Simulation summary

Compound  Space group  System  Theory  Remark  Result
Ni3Sb  Pm-3m, #221  -  PBEsol  -  density of states within about 0.2 eV of the Fermi level 0.892 states/eV per atom; mean Fermi velocity 2.720 10⁵ m/s
BiYLaTe  R3m, #160  Br_Te, 1/7 substitution  HSE06  -  density of states within about 0.4 eV of the Fermi level 0.402 states/eV per atom
ZrCuF6  C2/m, #12  (001) facet, t_film = 8.3 Å  HSE06  doubtful  surface energy 0.16 J/m²
SnInY  P3m1, #156  (11-20) facet, t_film = 11.4 Å  vdW-DF-cx  doubtful: it includes the strain energy of another functional's geometry  surface energy 0.75 J/m²
Co2FeB  Pnma, #62  (010) facet, t_film = 13.0 Å  r2SCAN  -  work function 4.05 eV
Cu12Sr  C2/m, #12  neutral V_Cu (12-fold site), 26-atom host supercell, Cu-rich regime  PET-OMAD-S (machine-learned potential)  -  formation energy 0.93 eV
Ni8PtCo4  C2/m, #12  -  r2SCAN  -  volume 11.0 Å³ per atom
NiCuCo2P2  P-4m2, #115  -  HSE06  doubtful: it includes the strain energy of another functional's geometry  energy of mixing from CoNiP and CoCuP in the P4/nmm structure 16.39 meV/atom